At the r²SCAN level, Lu2Mn3Fe (space group R-3m) shows a magnetic moment of 1.94 μB per atom.